Calculated properties

With G0W0@ωB97X-D3(BJ)//ωB97X-D3(BJ), we obtain for gaseous SiMe2(OEt)2 (name: diethoxydimethylsilane) (remark: not checked against measurements) a negative of the energy of occupied level 16 relative to vacuum, counted from the highest, degenerate levels grouped of 20.5 eV, a negative of the energy of occupied level 17 relative to vacuum, counted from the highest, degenerate levels grouped of 22.2 eV, a negative of the energy of occupied level 18 relative to vacuum, counted from the highest, degenerate levels grouped of 22.7 eV, a negative of the energy of occupied level 19 relative to vacuum, counted from the highest, degenerate levels grouped of 24.1 eV and a negative of the energy of occupied level 20 relative to vacuum, counted from the highest, degenerate levels grouped of 30.9 eV.